Calculated properties

3C-SiC (F-43m) with As on 0.926% of the C sites (4.5×10²⁰ cm⁻³), periodic array of neutral dopants, at the undoped r2SCAN lattice, no spin-orbit coupling | r2SCAN (remark: the same calculation in HSE06 missed its lab check) | optical effective mass of the undoped host in the rigid-band approximation at the same electron concentration: 0.327 m_0 | unscreened plasma energy of the undoped host in the rigid-band approximation at the same electron concentration: 1.38 eV
diamond-structure Si (Fd-3m) in which As replaces 0.463% of the atoms (N_As = 2.3×10²⁰ cm⁻³), periodically doped with neutral impurities, r2SCAN cell parameters from before doping, excluding SOC | LAK on r2SCAN geometries (remark: the same calculation in HSE06 missed its lab check) | optical effective mass of the undoped host in the rigid-band approximation at the same electron concentration: 0.317 m_0 | unscreened plasma energy of the undoped host in the rigid-band approximation at the same electron concentration: 0.999 eV
Si3Ge:P (host space group P-4m2, [P] = 2.5×10²⁰ cm⁻³, 0.694% of Si sites), ordered alloy, periodic array of neutral dopants, site beside 4 Si, at the undoped r2SCAN lattice, site symmetry -42m, no spin-orbit coupling | TASK on r2SCAN geometries (remark: the same calculation in HSE06 missed its lab check; another form is close in energy, and other methods may prefer it; the sampled k-points may miss some valleys) | optical effective mass of the undoped host with the same number of electrons added in a jellium background: 0.446 m_0 | bare free-carrier plasmon energy of the impurity-free host with the same number of added electrons in jellium: 0.881 eV
Si3Ge (space group P-4m2) with 12.5% of the Ge atoms replaced by As (1.5×10²¹ cm⁻³), ordered alloy, periodically repeated neutral dopants, lattice constants fixed at the undoped r2SCAN values, no SOC | r2SCAN (remark: the same calculation in HSE06 missed its lab check) | optical effective mass of the undoped host in the rigid-band approximation at the same electron concentration: 0.461 m_0 | unscreened plasma energy of the undoped host in the rigid-band approximation at the same electron concentration: 2.12 eV
Te-substituted 3C-SiC (F-43m, 1.56% of the Si sublattice, dopant concentration 7.6×10²⁰ cm⁻³), periodically doped with neutral impurities, r2SCAN cell parameters from before doping, excluding SOC | r2SCAN (remark: the same calculation in HSE06 missed its lab check) | optical effective mass of the undoped host in the rigid-band approximation at the same electron concentration: 0.372 m_0 | unscreened plasma energy of the undoped host in the rigid-band approximation at the same electron concentration: 2.37 eV
diamond-structure Si (Fd-3m) in which Te replaces 1.85% of the atoms (N_Te = 9.2×10²⁰ cm⁻³), periodically doped with neutral impurities, r2SCAN cell parameters from before doping, excluding SOC | TASK on r2SCAN geometries (remark: the same calculation in HSE06 missed its lab check) | optical effective mass of the undoped host in the rigid-band approximation at the same electron concentration: 0.361 m_0 | unscreened plasma energy of the undoped host in the rigid-band approximation at the same electron concentration: 2.65 eV
diamond-structure Si (Fd-3m) in which As replaces 1.56% of the atoms (N_As = 7.7×10²⁰ cm⁻³), periodically doped with neutral impurities, r2SCAN cell parameters from before doping, excluding SOC | TASK on r2SCAN geometries (remark: the same calculation in HSE06 missed its lab check) | optical effective mass of the undoped host in the rigid-band approximation at the same electron concentration: 0.349 m_0 | unscreened plasma energy of the undoped host in the rigid-band approximation at the same electron concentration: 1.75 eV
4H-SiC (P63mc) with Al on 0.781% of the Si sites (3.8×10²⁰ cm⁻³), periodic array of neutral dopants, site beside 4 C (hexagonal), at the undoped r2SCAN lattice, site symmetry 3m, no spin-orbit coupling | TASK on r2SCAN geometries (remark: the same calculation in HSE06 missed its lab check; another form is close in energy, and other methods may prefer it) | optical m* (undoped host, RBA, same hole density p): 1.13 m_0 | unscreened plasma frequency ħω_p (rigid-band model of the undoped host, same hole density): 0.678 eV
Si3Ge (P-4m2) with P on 3.12% of the Ge sites (3.8×10²⁰ cm⁻³), ordered alloy, periodic array of neutral dopants, at the undoped r2SCAN lattice, no spin-orbit coupling | r2SCAN (remark: the same calculation in HSE06 missed its lab check) | optical effective mass of the undoped host in the rigid-band approximation at the same electron concentration: 0.432 m_0 | unscreened plasma energy of the undoped host in the rigid-band approximation at the same electron concentration: 1.10 eV
4H-SiC (P63mc) doped with aluminum to 1.0×10²¹ cm⁻³ (2.08% of the silicon sites), neutral dopants periodically arranged on hexagonal sites (4 C neighbors, symmetry 3m), undoped lattice constants from r2SCAN, SOC omitted | HSE06 on r2SCAN geometries (remark: this method missed its lab check; another form is close in energy, and other methods may prefer it) | optical m* (undoped host, RBA, same hole density p): 1.03 m_0 | unscreened plasma frequency ħω_p (rigid-band model of the undoped host, same hole density): 1.16 eV
SiGe (F-43m) with Sb replacing 1.56% of the Ge atoms (3.7×10²⁰ cm⁻³), ordered alloy, periodically repeated neutral dopants, lattice constants fixed at the undoped r2SCAN values, no SOC | TASK on r2SCAN geometries (remark: the same calculation in HSE06 missed its lab check) | optical effective mass of the undoped host in the rigid-band approximation at the same electron concentration: 0.323 m_0 | unscreened plasma energy of the undoped host in the rigid-band approximation at the same electron concentration: 1.25 eV
4H-SiC (space group P6₃mc) with 0.781% of the Si atoms replaced by P (3.8×10²⁰ cm⁻³), neutral dopants periodically arranged on quasi-cubic sites (4 C neighbors, symmetry 3m), undoped lattice constants from r2SCAN, SOC omitted | r2SCAN (remark: the same calculation in HSE06 missed its lab check; another form is close in energy, and other methods may prefer it) | optical effective mass of the undoped host in the rigid-band approximation at the same electron concentration: 0.407 m_0 | unscreened plasma energy of the undoped host in the rigid-band approximation at the same electron concentration: 1.13 eV
3C-SiC (F-43m) with Bi on 3.12% of the Si sites (1.5×10²¹ cm⁻³), periodic array of neutral dopants, at the undoped r2SCAN lattice, no spin-orbit coupling | TASK on r2SCAN geometries (remark: the same calculation in HSE06 missed its lab check) | optical effective mass of the undoped host in the rigid-band approximation at the same electron concentration: 0.348 m_0 | unscreened plasma energy of the undoped host in the rigid-band approximation at the same electron concentration: 2.45 eV
2H-WSe2 (P63/mmc) with Ta on 3.12% of the W sites (5.0×10²⁰ cm⁻³), bulk layered crystal, periodic array of neutral dopants, at the undoped r2SCAN+rVV10 lattice, no spin-orbit coupling | r2SCAN on r2SCAN+rVV10 geometries (remark: the same calculation in HSE06 missed its lab check) | optical m* (undoped host, RBA, same hole density p): 0.885 m_0 | unscreened plasma frequency ħω_p (rigid-band model of the undoped host, same hole density): 0.886 eV
Si3Ge:P (host space group P-4m2, [P] = 7.5×10²⁰ cm⁻³, 6.25% of Ge sites), ordered alloy, periodically repeated neutral dopants, lattice constants fixed at the undoped r2SCAN values, no SOC | LAK on r2SCAN geometries (remark: the same calculation in HSE06 missed its lab check; the sampled k-points may miss some valleys) | optical effective mass of the undoped host with the same number of electrons added in a jellium background: 0.456 m_0 | bare free-carrier plasmon energy of the impurity-free host with the same number of added electrons in jellium: 1.51 eV
diamond-structure Si (Fd-3m) in which Sb replaces 1.85% of the atoms (N_Sb = 9.2×10²⁰ cm⁻³), periodically doped with neutral impurities, r2SCAN cell parameters from before doping, excluding SOC | TASK on r2SCAN geometries (remark: the same calculation in HSE06 missed its lab check) | optical effective mass of the undoped host in the rigid-band approximation at the same electron concentration: 0.353 m_0 | unscreened plasma energy of the undoped host in the rigid-band approximation at the same electron concentration: 1.89 eV
arsenic-doped 2H-WSe2 (P63/mmc) at a doping level of 6.7×10²⁰ atoms/cm³ (2.08% Se-site substitution), layered bulk, periodic dopants (q = 0), undoped r2SCAN+rVV10 cell, w/o SOC | LAK on r2SCAN+rVV10 geometries (remark: the same calculation in HSE06 missed its lab check) | optical m* (undoped host, RBA, same hole density p): 0.829 m_0 | unscreened plasma frequency ħω_p (rigid-band model of the undoped host, same hole density): 1.06 eV
3C-SiC (space group F-43m) doped with 3.0×10²¹ cm⁻³ P occupying 6.25% of the Si sites, periodically doped with neutral impurities, r2SCAN cell parameters from before doping, excluding SOC | LAK on r2SCAN geometries (remark: the same calculation in HSE06 missed its lab check) | optical effective mass of the undoped host in the rigid-band approximation at the same electron concentration: 0.419 m_0 | unscreened plasma energy of the undoped host in the rigid-band approximation at the same electron concentration: 3.15 eV
3C-SiC (F-43m) with Sb on 1.56% of the Si sites (7.6×10²⁰ cm⁻³), periodic array of neutral dopants, at the undoped r2SCAN lattice, no spin-orbit coupling | HSE06 on r2SCAN geometries (remark: this method missed its lab check) | optical effective mass of the undoped host in the rigid-band approximation at the same electron concentration: 0.335 m_0 | unscreened plasma energy of the undoped host in the rigid-band approximation at the same electron concentration: 1.76 eV
Si3Ge (space group P-4m2) with 4.17% of the Si atoms replaced by Sb (1.5×10²¹ cm⁻³), ordered alloy, periodic array of neutral dopants, site beside 2 Si and 2 Ge, at the undoped r2SCAN lattice, site symmetry mm2, no spin-orbit coupling | r2SCAN (remark: the same calculation in HSE06 missed its lab check; another form is close in energy, and other methods may prefer it) | optical effective mass of the undoped host in the rigid-band approximation at the same electron concentration: 0.461 m_0 | unscreened plasma energy of the undoped host in the rigid-band approximation at the same electron concentration: 2.12 eV
SiGe (F-43m) with Bi replacing 3.7% of the Si atoms (8.7×10²⁰ cm⁻³), ordered alloy, periodically repeated neutral dopants, lattice constants fixed at the undoped r2SCAN values, no SOC | LAK on r2SCAN geometries (remark: the same calculation in HSE06 missed its lab check) | optical effective mass of the undoped host in the rigid-band approximation at the same electron concentration: 0.385 m_0 | unscreened plasma energy of the undoped host in the rigid-band approximation at the same electron concentration: 1.76 eV
Si3Ge (space group P-4m2) with 4.17% of the Si atoms replaced by Al (1.5×10²¹ cm⁻³), ordered alloy, periodic array of neutral dopants, site beside 2 Si and 2 Ge, at the undoped r2SCAN lattice, site symmetry mm2, no spin-orbit coupling | TASK on r2SCAN geometries (remark: the same calculation in HSE06 missed its lab check; another form is close in energy, and other methods may prefer it) | optical m* (undoped host, RBA, same hole density p): 0.344 m_0 | unscreened plasma frequency ħω_p (rigid-band model of the undoped host, same hole density): 2.46 eV
4H-SiC (P63mc) with Sb on 6.25% of the Si sites (3.0×10²¹ cm⁻³), periodic array of neutral dopants, site beside 4 C (quasi-cubic), at the undoped r2SCAN lattice, site symmetry 3m, no spin-orbit coupling | TASK on r2SCAN geometries (remark: the same calculation in HSE06 missed its lab check; another form is close in energy, and other methods may prefer it) | optical effective mass of the undoped host in the rigid-band approximation at the same electron concentration: 0.490 m_0 | unscreened plasma energy of the undoped host in the rigid-band approximation at the same electron concentration: 2.92 eV
vanadium-doped 2H-WSe2 (P63/mmc) at a doping level of 5.0×10²⁰ atoms/cm³ (3.12% W-site substitution), layered bulk, periodic dopants (q = 0), undoped r2SCAN+rVV10 cell, w/o SOC | r2SCAN on r2SCAN+rVV10 geometries (remark: the same calculation in HSE06 missed its lab check) | optical m* (undoped host, RBA, same hole density p): 0.885 m_0 | unscreened plasma frequency ħω_p (rigid-band model of the undoped host, same hole density): 0.886 eV
As-substituted 2H-WS2 (P63/mmc, 6.25% of the S sublattice, 2.3×10²¹ dopants/cm³), layered bulk, periodic dopants (q = 0), undoped r2SCAN+rVV10 cell, w/o SOC | TASK on r2SCAN+rVV10 geometries (remark: the same calculation in HSE06 missed its lab check) | optical m* (undoped host, RBA, same hole density p): 0.829 m_0 | unscreened plasma frequency ħω_p (rigid-band model of the undoped host, same hole density): 1.96 eV
tantalum-doped 2H-WS2 (P63/mmc) at a doping level of 3.7×10²⁰ atoms/cm³ (2% W-site substitution), layered bulk, periodic dopants (q = 0), undoped r2SCAN+rVV10 cell, w/o SOC | r2SCAN on r2SCAN+rVV10 geometries (remark: the same calculation in HSE06 missed its lab check) | optical m* (undoped host, RBA, same hole density p): 0.712 m_0 | unscreened plasma frequency ħω_p (rigid-band model of the undoped host, same hole density): 0.844 eV
Si3Ge (space group P-4m2) with 4.17% of the Si atoms replaced by Bi (1.5×10²¹ cm⁻³), ordered alloy, periodic array of neutral dopants, site beside 2 Si and 2 Ge, at the undoped r2SCAN lattice, site symmetry mm2, no spin-orbit coupling | TASK on r2SCAN geometries (remark: the same calculation in HSE06 missed its lab check; another form is close in energy, and other methods may prefer it) | optical effective mass of the undoped host in the rigid-band approximation at the same electron concentration: 0.453 m_0 | unscreened plasma energy of the undoped host in the rigid-band approximation at the same electron concentration: 2.14 eV
Te-substituted 3C-SiC (F-43m, 1.56% of the C sublattice, dopant concentration 7.6×10²⁰ cm⁻³), periodically doped with neutral impurities, r2SCAN cell parameters from before doping, excluding SOC | HSE06 on r2SCAN geometries (remark: this method missed its lab check) | optical effective mass of the undoped host in the rigid-band approximation at the same electron concentration: 0.362 m_0 | unscreened plasma energy of the undoped host in the rigid-band approximation at the same electron concentration: 2.40 eV
heavily Ga-doped Si3Ge (P-4m2) with 2.08% substitution on the Ge sublattice (2.5×10²⁰ cm⁻³), ordered alloy, periodically repeated neutral dopants, lattice constants fixed at the undoped r2SCAN values, no SOC | TASK on r2SCAN geometries (remark: the same calculation in HSE06 missed its lab check) | optical m* (undoped host, RBA, same hole density p): 0.286 m_0 | unscreened plasma frequency ħω_p (rigid-band model of the undoped host, same hole density): 1.10 eV
Si (Fd-3m) with Bi on 0.463% of the Si sites (2.3×10²⁰ cm⁻³), periodic array of neutral dopants, at the undoped r2SCAN lattice, no spin-orbit coupling | TASK on r2SCAN geometries (remark: the same calculation in HSE06 missed its lab check) | optical effective mass of the undoped host in the rigid-band approximation at the same electron concentration: 0.294 m_0 | unscreened plasma energy of the undoped host in the rigid-band approximation at the same electron concentration: 1.04 eV
4H-SiC (P63mc) doped with nitrogen to 1.3×10²¹ cm⁻³ (2.78% of the carbon sites), neutral dopants periodically arranged on hexagonal sites (4 Si neighbors, symmetry 3m), undoped lattice constants from r2SCAN, SOC omitted | TASK on r2SCAN geometries (remark: the same calculation in HSE06 missed its lab check; another form is close in energy, and other methods may prefer it) | optical effective mass of the undoped host in the rigid-band approximation at the same electron concentration: 0.428 m_0 | unscreened plasma energy of the undoped host in the rigid-band approximation at the same electron concentration: 2.08 eV
3C-SiC (F-43m) with P on 1.56% of the C sites (7.6×10²⁰ cm⁻³), periodic array of neutral dopants, at the undoped r2SCAN lattice, no spin-orbit coupling | HSE06 on r2SCAN geometries (remark: this method missed its lab check) | optical effective mass of the undoped host in the rigid-band approximation at the same electron concentration: 0.335 m_0 | unscreened plasma energy of the undoped host in the rigid-band approximation at the same electron concentration: 1.76 eV